bare TiN(100) + 2.8 Cl/nm², recoil ejection of Cl from the surface, single recoil event of 4.378 eV, outermost Cl knocked outward at 0° to the surface normal, 1 Cl-Ti bond to the substrate, 0.71 nm² supercell at 0 K
functional: r²SCAN molecular dynamics
remark: the fragment may still share charge with the slab where its flight was stopped
elevation of Cl relative to its starting height at an elapsed time of 10.63 fs: 0.50 angstrom
elevation of Cl relative to its starting height at an elapsed time of 23.5 fs: 1.04 angstrom
elevation of Cl relative to its starting height at an elapsed time of 38.79 fs: 1.57 angstrom
elevation of Cl relative to its starting height at an elapsed time of 55.63 fs: 2.07 angstrom
elevation of Cl relative to its starting height at an elapsed time of 72.47 fs: 2.52 angstrom